According to GFN1-xTB (tight binding), AlInP2 (#115) (-0.5% (001) biaxial strain) has a strain energy E_s of 0.324 meV per atom and a mean in-plane stress σ_∥ (positive = tensile) of -0.437 GPa.

At the MACE-MPA-0 (machine-learned potential) level, Mo2CoS4 (C2/m) (+0.5% biaxial strain in the (001) plane) shows a strain energy E_s of 0.440 meV per atom and a mean in-plane stress σ_∥ (positive = tensile) of 0.883 GPa.

At the WC level, an atomically thin sheet of SnVSe4 (-2% in-plane uniaxial strain perpendicular to the shortest lattice vector) (remark: doubtful) shows a total magnetic moment per atom of 0.13 μB per atom.

At the vdW-DF-C09 level, cubic perovskite PbSnO3 (Pm-3m) (-2% uniaxial strain along [001]) shows an electron effective mass m* of 0.23 m_e.